- SiO2 (P3121), alpha-quartz, hydrostatic tensile loading: DFT (PBEsol) hydrostatic tensile stress at a mean linear strain of 16% 28.2 GPa, hydrostatic tensile stress at a mean linear strain of 17.3% 28.8 GPa, hydrostatic tensile stress at a mean linear strain of 18% 28.7 GPa, hydrostatic tensile stress at a mean linear strain of 18.5% 28.3 GPa, hydrostatic tensile stress at a mean linear strain of 19% 26.5 GPa, hydrostatic tensile stress at a mean linear strain of 19.5% 25.2 GPa
- gaseous Ru(acac)2(CO)2, acac: acetylacetonate: PBE0-D3(BJ) shortest Ru-O distance from centre to ligand 2.045 Å, maximum ruthenium-oxygen bond distance, central atom to ligand 2.059 Å, d(Ru-C), central atom to ligand 1.862 Å, q_IAO(Ru) of the central atom 0.92 e, Q_Bader(Ru), central atom 1.40 e
- bare amorphous InGaZnO4 substrate, Cl atom (bonded to Al, and to Zn of the surface) of intact adsorbed AlMe2Cl, adsorption density 0.86 nm⁻²: PBEsol ΔSCF on r2SCAN+rVV10 geometries (remark: its lab check passed, but had no case like this; one small patch, and a learned potential made the glass; at best metastable, as a reacted form is lower) Cl 2p3/2 BE (vs. E_vac of the adsorbate-free surface, one-point calibration to experiment) 205.12 eV
- O interstitial in a stack of monoclinic HfO2(010) between two Pt(111) electrodes, 2.9 Å deep in the electrode from interface 1, areal density 9.4×10¹³ cm⁻²: r2SCAN meta-GGA (remark: one site in one model) length of the shortest bond formed by the O atom, with Pt 1.97 Å, Bader partial charge of O -0.84 e
- Ti(NH)F(ads) → TiNF(ads) + H(ads) on TiN(100) with mixed N/Ti termination: optB88-vdW//rev-vdW-DF2 (remark: this method puts whole depositions too far uphill) ΔrE for separately adsorbed species 0.94 eV
- ZrO2 (Pca21), S on O's site, on the 4a site with 3 Zr + 1 O neighbours at a mean 2.23 Å: r2SCAN meta-GGA (remark: this charge state isn't settled) net atomic charge of S from Bader analysis, defect charge state -2 -1.15 e
- In-Ga-O in the amorphous phase (In:Ga at. ratio 3:1), O atom (neighbours Ga at 1.84 Å (which has 4 O), In at 2.08 Å (5 O), In at 2.13 Å (5 O); 2.16 Å from the defect) at an O vacancy (charge +2; the missing O was bonded to 4 In; nearest metals In at 2.3 Å, In at 2.3 Å, In at 2.5 Å, In at 3.0 Å and In at 3.2 Å): r2SCAN meta-GGA (remark: such values missed their lab check; a learned potential made the glass; includes a lasting rearrangement of the glass) ¹⁷O C_Q 5.99 MHz, asymmetry ηQ of the quadrupole coupling tensor 0.16
- Si3H8(a) + Cl(a) → SiH3SiH2SiH2(a) + HCl(a) step on the Si termination of TiSi(210) (axis lengths b < c < a): RPBE//rev-vdW-DF2 (remark: an adsorbate has partly split; a lower path, on which other bonds change too, may exist) activation energy Ea (reference: reactants adsorbed separately) 1.57 eV
- Pt (Fm-3m), Ta replacing Pt at the coherent twin interface with (111) twin plane: r2SCAN meta-GGA tantalum Bader net charge at the nearest site to the fault plane 1.92 e, nearest-neighbour distance of Ta at the site closest to the fault plane 2.751 Å, Q_Bader(Ta), far from the fault 1.92 e, shortest bond length of Ta in the bulk-like region away from the fault 2.746 Å, relaxation volume at a bulk-like site far from the fault plane 1.5 Å3
- gaseous RuCl(OH)⁺, quartet, cation of: chloro(hydroxo)ruthenium: ωB97M-V//ωB97X-D3(BJ) (remark: the doublet is spin-contaminated, so the true gap may differ much) doublet–quartet electronic energy gap (ED − EQ) 0.45 eV
- the aqueous cleavage of the Si-N bond of Si(OH)3-NH2 (a cluster model of silicon nitride) by OH⁻ with N(CH3)4⁺, 3 further explicit waters, etchant at 1 mol/L, its parts already together, associative path: ωB97M-V/SMD//B3LYP-D4 (remark: this method missed its lab check) relative Gibbs energy of the post-reaction complex (25 °C, separated reactants as zero) -60.3 kJ mol⁻¹
- the reaction HCl* + O* → OH* + Cl* on Si-terminated C49-TiSi2(021) (axes a < c < b): harmonic transition-state theory on optB88-vdW//rev-vdW-DF2 (remark: the same calculation in rev-vdW-DF2 missed its lab check on barriers) log10 k_fwd (s⁻¹ per site, unit coverages) at 200 °C 11.8, log10 k_fwd (s⁻¹ per site, unit coverages) at 300 °C 11.8, log10 k_fwd (s⁻¹ per site, unit coverages) at 400 °C 11.7, log10 kb (s⁻¹ per site, unit coverages) at 300 °C 3.8
- bare (110) face of molybdenum, bis(cyclopentadienyl)dihydridomolybdenum adsorbed on a full inhibitor layer of bis(dimethylamino)dimethylsilane (bound by SiMe2(NMe2)2 → SiC6H17N2* + ½ H2; 2.0 per nm²), less one molecule per cell,, 1.54 nm² supercell: transition-state theory on rev-vdW-DF2//r2SCAN+rVV10 (remark: not checked against measurements; with estimated vibrations) Arrhenius E_des for intact molecular desorption at 250 °C 2.13 eV, log10 of the molecular desorption rate constant in s⁻¹ at 150 °C -6.9, log10 of the molecular desorption rate constant in s⁻¹ at 250 °C -2.0, log10 of the molecular desorption rate constant in s⁻¹ at 350 °C 1.3
- amorphous-phase In2O3, In atom (with a share of the trapped electrons; neighbours O at 2.07, 2.12, 2.17 and 2.50 Å; nearest metal In at 2.89 Å; 1.9 Å from the defect) at an O vacancy holding one H (charge -1; as H on metal; the missing O was bonded to 3 In; nearest metals In at 1.4 Å, In at 1.9 Å, In at 2.3 Å, In at 3.1 Å and In at 3.8 Å): r2SCAN meta-GGA (remark: not checked against measurements; a learned potential made the glass; metals trap two of the electrons, and in HSE06 such forms are almost never as stable as charge +1; without the cell's charged background, about 0.2 eV higher per unit of positive charge; with the core hole its sign may differ) In 1s XPS binding energy shift (initial-state approximation) referenced to the mean of all In sites in the defect-free film 0.17 eV, initial-state contribution to the In 1s binding energy shift, referenced to the same atom with no defect present 0.40 eV
- NiSi (Pnma), freestanding 0.77-nm-thick (100)-oriented thin film, conduction along [010] at 300 K, partitioned by atomic-sphere projection weights, slab of 12 atomic layers cleaved to leave Si 0.87 Å above the underlying Ni plane on each face, ordered array of 5.4 H adatoms per nm² on the upper face: r2SCAN meta-GGA relative contribution of atomic layer 6 from the top (nickel) to the ballistic conductance 12.1 %, relative contribution of atomic layer 7 from the top (nickel) to the ballistic conductance 10.6 %, relative contribution of atomic layer 8 from the top (silicon) to the ballistic conductance 3.2 %, relative contribution of atomic layer 9 from the top (silicon) to the ballistic conductance 2.9 %, relative contribution of atomic layer 10 from the top (nickel) to the ballistic conductance 16.2 %, relative contribution of atomic layer 11 from the top (nickel) to the ballistic conductance 16.6 %
- wurtzite CdS, point defect C(i): DD-RSH-CAM (remark: a lower state may be missing; a further charge may be stable; this method missed its lab check) maximum stable charge state 4 e, q_min (lowest stable charge state) 0.00 e
- Ru on Ta's site in amorphous Ta4N5, mean over sites: PBEsol on r2SCAN geometries (remark: not checked against measurements; a learned potential made the glass) substitution energy with bulk Ru and bulk Ta as reference states 2.36 eV
- a free-standing (111) film of 4 cation layers cut from polar orthorhombic (Pca21) HfO2, polar axis c, with 1 × (F⁻ added on the positive face and O replaced by F on the negative face) per 45 Å² cell: r2SCAN+rVV10 (remark: not checked against measurements) relaxation of the metal-layer spacing d_1,2 compared with the bulk crystal (first layer on the positive side of the polarization) 0.1 %, relaxation of the metal-layer spacing d_2,3 compared with the bulk crystal (first layer on the positive side of the polarization) 0.1 %, relaxation of the metal-layer spacing d_3,4 compared with the bulk crystal (first layer on the positive side of the polarization) -0.4 %
- amorphous In-Ga-Zn oxide (In:Ga:Zn = 3:1:2), defect-free: LAK ΔSCF on r2SCAN geometries (remark: such values missed their lab check; a learned potential made the glass) change in the mean binding-energy difference O 1s less Ga 2p (relative to crystalline β-Ga2O3, mean over 7 quenched samples) -0.38 eV, change in the mean binding-energy difference O 1s less Ga 2p (relative to crystalline β-Ga2O3, lowest of 7 quenched samples) -0.47 eV, change in the mean binding-energy difference O 1s less Ga 2p (relative to crystalline β-Ga2O3, highest of 7 quenched samples) -0.30 eV, 1σ variation of the shift in mean ΔBE(O 1s − Ga 2p) across 7 quenched models 0.07 eV, change in the mean binding-energy difference O 1s less In 3d (relative to crystalline In2O3, mean over 7 quenched samples) 0.02 eV, change in the mean binding-energy difference O 1s less In 3d (relative to crystalline In2O3, lowest of 7 quenched samples) -0.05 eV
- PH3 adsorbed on bare Al(111), coverage 0.91 per nm², intact: r2SCAN+rVV10 length of the shortest adsorbate-to-surface P-Al bond 2.52 Å, maximum change in P–H bond length upon adsorption -0.005 Å
- bare Ru(0001), reaction Hf(NEtMe)4 → C12H31HfN4* + H* (by C-H scission; Hf(NEtMe)4 = tetrakis(ethylmethylamido)hafnium) at a full inhibitor layer of acetic acid (bound by AcOH → C2H3O2* + ½ H2; 7.6 per nm²), less one molecule per cell,, 1.57 nm² cell, gas at 10 Pa: transition-state theory on rev-vdW-DF2//r2SCAN+rVV10 (remark: not checked against measurements; assumes that the H is carried off; with estimated vibrations) log10 of the site-normalized net reaction rate in s⁻¹ at 150 °C, with competing channels neglected -13.5, log10 of the site-normalized net reaction rate in s⁻¹ at 250 °C, with competing channels neglected -12.3, log10 of the site-normalized net reaction rate in s⁻¹ at 350 °C, with competing channels neglected -11.4
- Ni (Fm-3m), silver as a solute on the (111) face, substitutional Ag on an edge Ni site of the {100}-microfaceted (A) step of unreconstructed (557), terrace width 12.0 Å, Ag spacing 7.3 Å along the step: DFT (PBEsol) (remark: converged only to about 0.04 eV) work function minus that of the bare surface -0.06 eV
- HF-mediated Ge–Si bond scission in the SiGe model cluster GeF3-SiH3 in water, extra explicit waters: 3, etchant: 1 M, mechanism: associative: ωB97M-V/SMD//B3LYP-D4 (remark: this method missed its lab check; ωB97M-V's barriers for Ge and SiGe are far above those from measured etch rates) gas-phase electronic energy component of the Gibbs free energy of activation at 25 °C 214.2 kJ mol⁻¹, continuum solvation contribution to ΔG‡ at 25 °C -90.4 kJ mol⁻¹, ZPE contribution to ΔG‡ at 25 °C 1.4 kJ mol⁻¹, thermal enthalpy correction to ΔG‡ (excluding ZPE) at 25 °C -1.8 kJ mol⁻¹, activation entropy term −TΔS‡ at 25 °C 57.2 kJ mol⁻¹
- the aqueous conversion of [Cu(C7H5O2)(H2O)5]⁺ (octahedral, doublet, ligand bound by 1 carboxyl O) to [Cu(C7H5O2)(H2O)4]⁺ (square pyramidal, doublet, ligand bound by 1 carboxyl O), balanced by liquid water; ligand, in any protonation state: benzoate: PBE0-D3(BJ)/SMD//B3LYP-D4 with no outer waters (remark: not checked against measurements) standard Gibbs free energy change at 25 °C -1.4 kJ mol⁻¹
- wurtzite ZnO with Sc on 4.17% of the cation sites and compensating vacancies on 2.08% of the cation sites, stress-free, one quasi-random Zn45Sc2O48 cell, single domain: r2SCAN+rVV10 (remark: functionals disagree widely) clamped-ion term e33^(0) -0.64 C/m², internal-strain part of the piezoelectric stress constant e33 2.68 C/m²
- HCO(a) → CO(a) + H(a) on the Co(0001) facet: RPBE//rev-vdW-DF2 (remark: the saddle is mainly another motion than the bond's breaking) activation energy from the adsorbed reactant 0.15 eV
- cubic BAs, point defect Cr(B), neutral charge state, spin magnetic moment 3 μB: r2SCAN meta-GGA (remark: rough, as an atom is too loosely held to be harmonic) on-site force constant of Cr along the softest direction 14.4 eV/Å², middle eigenvalue of the on-site force-constant matrix of Cr 14.4 eV/Å², on-site force constant of Cr along the stiffest direction 21.1 eV/Å²
- Ta(NH)I(ads) → TaNI(ads) + H(ads) on ε-TaN(10-11) (N termination): rev-vdW-DF2 (remark: this method puts whole depositions too far uphill) ΔrE for separately adsorbed species -0.69 eV
- gas-phase electron-impact dissociative ionization TiCl3(NC4H8) + e⁻ → Cl⁺ + TiCl2(NC4H8) + 2e⁻, ligand: pyrrolidino: ωB97M-V//ωB97X-D3(BJ) (remark: not checked against measurements) 0 K thermochemical threshold energy 16.97 eV
- Ta4N5 (I4/m), Co on Ta's site: RPBE on r2SCAN geometries (remark: not checked against measurements) dissolution energy of Co with elemental bulk Co and Ta as reference states 2.88 eV
- the reaction CH2NH2* → CH2NH* + H* on Sc/Si-terminated ScSi(010) (axes c < a < b): r2SCAN+rVV10//rev-vdW-DF2 (remark: the same calculation in rev-vdW-DF2 missed its lab check) activation energy from the adsorbed reactant 1.14 eV
- Ge-doped tetragonal Hf0.5Zr0.5O2 (P42/nmc) with 6.25% of the cation sites substituted, polar-phase (001) in-plane lattice, ε∥ = +1%, this phase in its lowest-energy epitaxial orientation, single quasirandom Hf15Zr15Ge2O64 supercell: r2SCAN meta-GGA (remark: not checked against measurements; the tetragonal cell is distorted, and is tetragonal only on average) ε∞ (mean) 4.75